Simulation summary

We ran optB88-vdW//rev-vdW-DF2 on an adlayer of atomic H on Al-terminated NiAl(100) (1.0 nm² cell) (remark: not checked against measurements) and found that its adlayer formation energy per adsorbate at 14.1/nm², with gas-phase H2 as the reference state is -0.26 eV, its adlayer formation energy per adsorbate at 16.1/nm², with gas-phase H2 as the reference state is -0.22 eV, its adlayer formation energy per adsorbate at 20.1/nm², with gas-phase H2 as the reference state is -0.13 eV and its adlayer formation energy per adsorbate at 23.1/nm², with gas-phase H2 as the reference state is -0.08 eV.
We ran optB88-vdW//rev-vdW-DF2 on an adlayer of SiH3 on W(110) (1.14 nm² cell) and found that its mean formation energy per adsorbate at 0.9 per nm², against SiH4(g) and H2(g) is -2.13 eV, its mean formation energy per adsorbate at 3.5 per nm², against SiH4(g) and H2(g) is -2.30 eV and its mean formation energy per adsorbate at 4.4 per nm², against SiH4(g) and H2(g) is -2.22 eV.
When an adlayer of CH3CH(CH3)O on N/Ti-terminated TiN(100) (1.07 nm² cell) is calculated with rev-vdW-DF2 (remark: not checked against measurements), the average formation energy per adsorbate at a coverage of 0.9 nm⁻², relative to gas-phase CH4, H2O and H2 is 0.84 eV, the average formation energy per adsorbate at a coverage of 3.7 nm⁻², relative to gas-phase CH4, H2O and H2 is 0.70 eV, the average formation energy per adsorbate at a coverage of 4.7 nm⁻², relative to gas-phase CH4, H2O and H2 is 0.79 eV, the average formation energy per adsorbate at a coverage of 5.6 nm⁻², relative to gas-phase CH4, H2O and H2 is 0.95 eV and the average formation energy per adsorbate at a coverage of 6.5 nm⁻², relative to gas-phase CH4, H2O and H2 is 1.30 eV.
We ran rev-vdW-DF2 on an adlayer of atomic N on Ni/Si-terminated NiSi(010) (axes b < a < c) (1.16 nm² cell) (remark: not checked against measurements; the surface itself rearranges; lies above a mixture of thinner and denser layers in rev-vdW-DF2) and found that its adlayer formation energy per adsorbate at 14.7/nm², with gas-phase N2 as the reference state is -0.30 eV.
We ran rev-vdW-DF2 on a layer of adsorbed CH3O on the Si-terminated IrSi(011) slab (axes labelled so that b < a < c) (1.57 nm² cell) (remark: not checked against measurements; the surface itself rearranges; may be far too high, as forms that rebuild the surface were set aside) and found that its average formation energy per adsorbate at a coverage of 12.7 nm⁻², relative to gas-phase CH4, H2O and H2 is 0.99 eV.
We ran rev-vdW-DF2 on adsorbed CH3C on the Al/Ir-terminated (110) surface of IrAl (1.02 nm² cell) (remark: not checked against measurements) and found that its mean formation energy per adsorbate at 1.0 per nm², against CH4(g) and H2(g) is 1.66 eV, its mean formation energy per adsorbate at 2.0 per nm², against CH4(g) and H2(g) is 1.74 eV, its mean formation energy per adsorbate at 2.9 per nm², against CH4(g) and H2(g) is 1.84 eV, its mean formation energy per adsorbate at 4.9 per nm², against CH4(g) and H2(g) is 2.07 eV, its mean formation energy per adsorbate at 5.9 per nm², against CH4(g) and H2(g) is 2.15 eV and its mean formation energy per adsorbate at 7.8 per nm², against CH4(g) and H2(g) is 2.25 eV.
We ran RPBE//rev-vdW-DF2 on cyclopentadienyl on the Ni(111) surface (1.32 nm² cell) (remark: not checked against measurements) and found that its mean formation energy per adsorbate at 0.8 per nm², against CH4(g) and H2(g) is 6.11 eV, its mean formation energy per adsorbate at 1.5 per nm², against CH4(g) and H2(g) is 6.21 eV, its mean formation energy per adsorbate at 2.3 per nm², against CH4(g) and H2(g) is 6.28 eV and its mean formation energy per adsorbate at 3.0 per nm², against CH4(g) and H2(g) is 6.50 eV.
When an adlayer of atomic F on Si/Ti-terminated C54-TiSi2(131) (axes a < b < c) (1.11 nm² cell) is calculated with optB88-vdW//rev-vdW-DF2 (remark: not checked against measurements), the adlayer formation energy per adsorbate at 12.7/nm², with gas-phase F2 as the reference state is -3.92 eV.
We ran rev-vdW-DF2 on the Si-terminated (210) surface of HfSi (indexed with b < c < a) with a layer of adsorbed N atoms (1.07 nm² cell) (remark: not checked against measurements; the surface itself rearranges; lies above a mixture of thinner and denser layers in rev-vdW-DF2) and found that its adlayer formation energy per adsorbate at 9.4/nm², with gas-phase N2 as the reference state is -1.14 eV.
We ran rev-vdW-DF2 on an adlayer of NH2 on the Si-terminated (111) surface of CoSi2 (1.12 nm² cell) (remark: not checked against measurements; the surface itself rearranges) and found that its mean formation energy per adsorbate at 9.9 per nm², against NH3(g) and H2(g) is -0.60 eV, its mean formation energy per adsorbate at 11.7 per nm², against NH3(g) and H2(g) is -0.54 eV, its mean formation energy per adsorbate at 12.6 per nm², against NH3(g) and H2(g) is -0.44 eV and its mean formation energy per adsorbate at 16.1 per nm², against NH3(g) and H2(g) is 0.00 eV.
We ran optB88-vdW//rev-vdW-DF2 on an adlayer of SiH on the Si-terminated (10-12) surface of NbSi2 (1.53 nm² cell) (remark: not checked against measurements; the surface itself rearranges) and found that its mean formation energy per adsorbate at 11.7 per nm², against SiH4(g) and H2(g) is -0.22 eV, its mean formation energy per adsorbate at 13.7 per nm², against SiH4(g) and H2(g) is -0.08 eV and its mean formation energy per adsorbate at 14.3 per nm², against SiH4(g) and H2(g) is -0.02 eV.
When an adlayer of Cp on Ir(211) (1.82 nm² cell) is calculated with optB88-vdW//rev-vdW-DF2 (remark: not checked against measurements), the mean formation energy per adsorbate at 0.5 per nm², against CH4(g) and H2(g) is 3.27 eV, the mean formation energy per adsorbate at 1.1 per nm², against CH4(g) and H2(g) is 3.30 eV, the mean formation energy per adsorbate at 1.6 per nm², against CH4(g) and H2(g) is 3.44 eV, the mean formation energy per adsorbate at 2.2 per nm², against CH4(g) and H2(g) is 3.52 eV, the mean formation energy per adsorbate at 2.7 per nm², against CH4(g) and H2(g) is 3.82 eV and the mean formation energy per adsorbate at 3.3 per nm², against CH4(g) and H2(g) is 4.15 eV.
When a layer of surface-bound SiH on a (110) slab of tetragonal MoSi2 terminated by both Mo and Si atoms (1.25 nm² cell) is calculated with r2SCAN+rVV10//rev-vdW-DF2 (remark: not checked against measurements), the mean formation energy per adsorbate at 13.6 per nm², against SiH4(g) and H2(g) is -0.30 eV and the mean formation energy per adsorbate at 16.8 per nm², against SiH4(g) and H2(g) is 0.12 eV.
We ran optB88-vdW//rev-vdW-DF2 on a layer of I adatoms on the Ni-terminated (100) face of delta-phase Ni2Si (axes b < a < c) (1.05 nm² cell) (remark: not checked against measurements) and found that its adlayer formation energy per adsorbate at 1.0/nm², with gas-phase I2 as the reference state is -1.96 eV, its adlayer formation energy per adsorbate at 1.9/nm², with gas-phase I2 as the reference state is -1.95 eV, its adlayer formation energy per adsorbate at 2.9/nm², with gas-phase I2 as the reference state is -1.81 eV, its adlayer formation energy per adsorbate at 3.8/nm², with gas-phase I2 as the reference state is -1.71 eV, its adlayer formation energy per adsorbate at 4.8/nm², with gas-phase I2 as the reference state is -1.64 eV and its adlayer formation energy per adsorbate at 5.7/nm², with gas-phase I2 as the reference state is -1.54 eV.
When an adlayer of atomic O on Si-terminated TiSi(210) (axes b < c < a) (0.97 nm² cell) is calculated with optB88-vdW//rev-vdW-DF2 (remark: not checked against measurements; the surface itself rearranges; may be far too high, as forms that rebuild the surface were set aside; the thin slab's top layer has slid), the adlayer formation energy per adsorbate at 21.5/nm², with gas-phase O2 as the reference state is -3.78 eV.
When N(CH3)2(ads) on θ-phase CuAl2(001), Al termination (1.46 nm² cell) is calculated with rev-vdW-DF2 (remark: not checked against measurements; the surface itself rearranges), the average formation energy per adsorbate at a coverage of 4.8 nm⁻², relative to gas-phase CH4, NH3 and H2 is 1.05 eV and the average formation energy per adsorbate at a coverage of 5.5 nm⁻², relative to gas-phase CH4, NH3 and H2 is 1.18 eV.
We ran rev-vdW-DF2 on cyclopentadienyl on the Rh(211) surface (1.78 nm² cell) (remark: not checked against measurements) and found that its mean formation energy per adsorbate at 3.9 per nm², against CH4(g) and H2(g) is 4.42 eV and its mean formation energy per adsorbate at 4.5 per nm², against CH4(g) and H2(g) is 4.72 eV.
We ran rev-vdW-DF2 on N(CH3)2 on Si-terminated t-WSi2(112) (1.24 nm² cell) (remark: not checked against measurements) and found that its average formation energy per adsorbate at a coverage of 0.8 nm⁻², relative to gas-phase CH4, NH3 and H2 is 0.57 eV, its average formation energy per adsorbate at a coverage of 1.6 nm⁻², relative to gas-phase CH4, NH3 and H2 is 0.55 eV, its average formation energy per adsorbate at a coverage of 2.4 nm⁻², relative to gas-phase CH4, NH3 and H2 is 0.59 eV, its average formation energy per adsorbate at a coverage of 3.2 nm⁻², relative to gas-phase CH4, NH3 and H2 is 0.62 eV, its average formation energy per adsorbate at a coverage of 4.0 nm⁻², relative to gas-phase CH4, NH3 and H2 is 0.68 eV and its average formation energy per adsorbate at a coverage of 4.8 nm⁻², relative to gas-phase CH4, NH3 and H2 is 0.77 eV.
We ran r2SCAN+rVV10//rev-vdW-DF2 on cyclopentadienyl on the Mo(111) surface (1.55 nm² cell) (remark: not checked against measurements; lies above a mixture of thinner and denser layers in rev-vdW-DF2) and found that its mean formation energy per adsorbate at 3.2 per nm², against CH4(g) and H2(g) is 4.78 eV.
We ran r2SCAN+rVV10//rev-vdW-DF2 on an adlayer of SiCl on Si-terminated TaSi2(10-12) (1.53 nm² cell) (remark: not checked against measurements; the surface itself rearranges) and found that its average formation energy per adsorbate at a coverage of 5.2 nm⁻², relative to gas-phase SiH4, HCl and H2 is -1.55 eV, its average formation energy per adsorbate at a coverage of 6.5 nm⁻², relative to gas-phase SiH4, HCl and H2 is -1.45 eV, its average formation energy per adsorbate at a coverage of 10.5 nm⁻², relative to gas-phase SiH4, HCl and H2 is -1.00 eV and its average formation energy per adsorbate at a coverage of 11.1 nm⁻², relative to gas-phase SiH4, HCl and H2 is -0.93 eV.
We ran RPBE//rev-vdW-DF2 on an adlayer of CH3C on the Al-terminated (110) surface of Al3Ta (1.4 nm² cell) (remark: not checked against measurements) and found that its mean formation energy per adsorbate at 0.7 per nm², against CH4(g) and H2(g) is 2.71 eV, its mean formation energy per adsorbate at 2.9 per nm², against CH4(g) and H2(g) is 2.73 eV, its mean formation energy per adsorbate at 4.3 per nm², against CH4(g) and H2(g) is 2.75 eV and its mean formation energy per adsorbate at 5.7 per nm², against CH4(g) and H2(g) is 3.01 eV.
When adsorbed NH on the Hf/N-terminated (100) surface of HfN (1.03 nm² cell) is calculated with optB88-vdW//rev-vdW-DF2 (remark: not checked against measurements; at best metastable in rev-vdW-DF2; the program warned about an electronic state; may be far too high, as forms that rebuild the surface were set aside), the mean formation energy per adsorbate at 5.8 per nm², against NH3(g) and H2(g) is -0.39 eV.
We ran rev-vdW-DF2 on adsorbed Al(CH3) on the (0001) surface of ruthenium (1.02 nm² cell) (remark: not checked against measurements; at best metastable in rev-vdW-DF2; a forced packing, past saturation) and found that its average formation energy per adsorbate at a coverage of 12.8 nm⁻², relative to bulk Al and gas-phase CH4 and H2 is -0.08 eV and its average formation energy per adsorbate at a coverage of 13.8 nm⁻², relative to bulk Al and gas-phase CH4 and H2 is 0.40 eV.
We ran RPBE//rev-vdW-DF2 on F adatoms on the Si-terminated (011) surface of MnP-type RhSi (axes b < a < c) (1.58 nm² cell) (remark: not checked against measurements; the surface itself rearranges; lies above a mixture of thinner and denser layers in rev-vdW-DF2) and found that its adlayer formation energy per adsorbate at 7.6/nm², with gas-phase F2 as the reference state is -3.52 eV.
When an adlayer of Cp on Al/Co-terminated CoAl(110) (0.91 nm² cell) is calculated with rev-vdW-DF2 (remark: not checked against measurements; at best metastable in rev-vdW-DF2; a forced packing, past saturation), the mean formation energy per adsorbate at 5.5 per nm², against CH4(g) and H2(g) is 5.96 eV.
We ran RPBE//rev-vdW-DF2 on an adlayer of atomic I on Co(0001) (0.85 nm² cell) (remark: not checked against measurements) and found that its adlayer formation energy per adsorbate at 1.2/nm², with gas-phase I2 as the reference state is -1.57 eV, its adlayer formation energy per adsorbate at 2.4/nm², with gas-phase I2 as the reference state is -1.53 eV, its adlayer formation energy per adsorbate at 3.5/nm², with gas-phase I2 as the reference state is -1.53 eV, its adlayer formation energy per adsorbate at 4.7/nm², with gas-phase I2 as the reference state is -1.52 eV, its adlayer formation energy per adsorbate at 5.9/nm², with gas-phase I2 as the reference state is -1.28 eV and its adlayer formation energy per adsorbate at 7.1/nm², with gas-phase I2 as the reference state is -1.04 eV.
We ran r2SCAN+rVV10//rev-vdW-DF2 on an adlayer of atomic Sc on Sc/Si-terminated ScSi(010) (axes c < a < b) (1.16 nm² cell) (remark: not checked against measurements; the program warned about an electronic state) and found that its adlayer formation energy per adsorbate at 10.3/nm², with bulk Sc as the reference state is 0.23 eV.
We ran rev-vdW-DF2 on nitrogen adatom layer on the aluminum-terminated RuAl(100) surface (1.07 nm² cell) (remark: not checked against measurements) and found that its adlayer formation energy per adsorbate at 0.9/nm², with gas-phase N2 as the reference state is -0.61 eV and its adlayer formation energy per adsorbate at 11.2/nm², with gas-phase N2 as the reference state is -0.77 eV.
We ran rev-vdW-DF2 on an adlayer of CH3CH(CH2)CH3 on Al-terminated Al3Ti(110) (1.4 nm² cell) (remark: not checked against measurements) and found that its mean formation energy per adsorbate at 0.7 per nm², against CH4(g) and H2(g) is 2.29 eV, its mean formation energy per adsorbate at 2.9 per nm², against CH4(g) and H2(g) is 2.17 eV, its mean formation energy per adsorbate at 3.6 per nm², against CH4(g) and H2(g) is 2.18 eV, its mean formation energy per adsorbate at 4.3 per nm², against CH4(g) and H2(g) is 2.19 eV, its mean formation energy per adsorbate at 5.0 per nm², against CH4(g) and H2(g) is 2.47 eV and its mean formation energy per adsorbate at 5.7 per nm², against CH4(g) and H2(g) is 2.78 eV.
When adsorbed CH on the Al/Sc-terminated (111) surface of Al3Sc (1.16 nm² cell) is calculated with RPBE//rev-vdW-DF2 (remark: not checked against measurements; the surface itself rearranges; may be far too high, as forms that rebuild the surface were set aside), the mean formation energy per adsorbate at 8.6 per nm², against CH4(g) and H2(g) is 1.65 eV and the mean formation energy per adsorbate at 9.5 per nm², against CH4(g) and H2(g) is 1.68 eV.
When the Si-terminated ZrSi2(021) surface with an adsorbed NH layer (lattice constants c < a < b) (0.92 nm² cell) is calculated with r2SCAN+rVV10//rev-vdW-DF2 (remark: not checked against measurements; the surface itself rearranges), the mean formation energy per adsorbate at 8.7 per nm², against NH3(g) and H2(g) is -0.63 eV, the mean formation energy per adsorbate at 10.9 per nm², against NH3(g) and H2(g) is -0.59 eV and the mean formation energy per adsorbate at 13.1 per nm², against NH3(g) and H2(g) is -0.51 eV.